Simulation summary

clean tungsten (110) surface, Si2Cl6 adsorbed on a full inhibitor layer of aniline (bound by aniline → C6H6N* + ½ H2; 2.0 per nm²), less one molecule per cell,, supercell area 1.48 nm², p_gas = 10 Pa / transition-state theory on r²SCAN+rVV10 (remark: not checked against measurements; a better pose may have been missed; with estimated vibrations) / log10 of the equilibrium fractional coverage of the molecular (non-dissociated) precursor state at 400 °C, ignoring its reactions: -7.8
amorphous Si3N4 with 4.3 NH2 and 4.3 NH per 100 Å² of surface, (2,4-dimethylpentadienyl)(ethylcyclopentadienyl)ruthenium adsorbed on a full inhibitor layer of butanal (bound by butanal → C4H8O*; 0.9 per nm²), supercell area 1.16 nm², p_gas = 10 Pa / transition-state theory on r²SCAN+rVV10 (remark: not checked against measurements; crowded by its periodic images; one patch of a glass that a learned potential made; the slab has a lower form; with estimated vibrations) / log10 of the equilibrium fractional coverage of the molecular (non-dissociated) precursor state at 250 °C, ignoring its reactions: -5.9
amorphous Al2O3 film surface with an areal OH density of 7.2/nm², HfCl4 adsorbed on a full inhibitor layer of aniline (bound by aniline + OH* → C6H6N* + H2O; 4.5 per nm²), less one molecule per cell,, supercell area 1.11 nm², p_gas = 10 Pa / transition-state theory on optB88-vdW//r²SCAN+rVV10 (remark: not checked against measurements; one patch of a glass that a learned potential made; the slab has a lower form; with estimated vibrations) / log10 of the equilibrium fractional coverage of the molecular (non-dissociated) precursor state at 250 °C, ignoring its reactions: -0.7
Cu2O(100) with 5.6 bridging OH per nm² (a model of copper's native oxide), dichlorobis(cyclopentadienyl)hafnium adsorbed, 1.43 nm² cell, gas at 10 Pa / transition-state theory on optB88-vdW//r²SCAN+rVV10 (remark: not checked against measurements) / log10 of the equilibrium fractional coverage of the molecular (non-dissociated) precursor state at 250 °C, ignoring its reactions: -4.0
clean ruthenium (0001) surface, bis(ethylcyclopentadienyl)ruthenium adsorbed on a full inhibitor layer of iodoethane (bound by EtI → C2H4* + I* + ½ H2; 2.5 per nm²), less one molecule per cell,, supercell area 1.57 nm², p_gas = 10 Pa / transition-state theory on rev-vdW-DF2//r²SCAN+rVV10 (remark: not checked against measurements; with estimated vibrations) / log10 of the equilibrium fractional coverage of the molecular (non-dissociated) precursor state at 250 °C, ignoring its reactions: -2.4
amorphous SiO2 film surface with an areal OH density of 4.1/nm², H2 adsorbed on a full inhibitor layer of benzotriazole (bound by benzotriazole + OH* → C6H4N3* + H2O; 2.1 per nm²), supercell area 1.45 nm², p_gas = 10 Pa / transition-state theory on HSE06-D3(BJ)//r²SCAN+rVV10 (remark: r2SCAN+rVV10 missed its lab check on layers' densities and losses; one patch of a glass that a learned potential made; the slab has a lower form) / log10 of the equilibrium fractional coverage of the molecular (non-dissociated) precursor state at 250 °C, ignoring its reactions: -6.9
bare TiN(100) slab, RuO4 adsorbed on a full inhibitor layer of 1,2,4-triazole (bound by triazole → C2H2N3* + ½ H2; 5.6 per nm²), supercell area 1.78 nm², p_gas = 10 Pa / transition-state theory on r²SCAN+rVV10 (remark: not checked against measurements; with estimated vibrations) / log10 of the equilibrium fractional coverage of the molecular (non-dissociated) precursor state at 250 °C, ignoring its reactions: -7.1
amorphous HfO2 film surface with an areal OH density of 6.7/nm², CF3C2H4SH adsorbed, supercell area 1.19 nm², p_gas = 10 Pa / transition-state theory on HSE06-D3(BJ)//r²SCAN+rVV10 (remark: not checked against measurements; one patch of a glass that a learned potential made) / log10 of the equilibrium fractional coverage of the molecular (non-dissociated) precursor state at 250 °C, ignoring its reactions: -4.5
bare Mo(110), MoO2Cl2 adsorbed on a full inhibitor layer of HCOOH (bound by HCOOH → CHO2* + ½ H2; 7.2 per nm²), 1.54 nm² cell, gas at 10 Pa / transition-state theory on optB88-vdW//r²SCAN+rVV10 (remark: not checked against measurements; the adsorbed precursor is ionized, so this holds only at about one per cell; with estimated vibrations) / log10 of the equilibrium fractional coverage of the molecular (non-dissociated) precursor state at 400 °C, ignoring its reactions: -7.4
bare Cu(111), tricarbonyl(trimethylenemethane)ruthenium adsorbed on a full inhibitor layer of hexafluoroacetylacetone (enol) (bound by Hhfac → C5HO2F6* + ½ H2; 2.7 per nm²), less one molecule per cell,, 1.48 nm² cell, gas at 10 Pa / transition-state theory on optB88-vdW//r²SCAN+rVV10 (remark: not checked against measurements; the inhibitors move aside, over an unknown barrier; with estimated vibrations) / log10 of the equilibrium fractional coverage of the molecular (non-dissociated) precursor state at 250 °C, ignoring its reactions: -6.2
amorphous Si2N2O surface terminated with 1.7 NH2, 3.4 OH and 3.4 NH groups per nm², PH3 adsorbed, supercell area 1.18 nm², p_gas = 10 Pa / transition-state theory on r²SCAN+rVV10 (remark: not checked against measurements; one patch of a glass that a learned potential made; the slab has a lower form) / log10 of the equilibrium fractional coverage of the molecular (non-dissociated) precursor state at 250 °C, ignoring its reactions: -7.7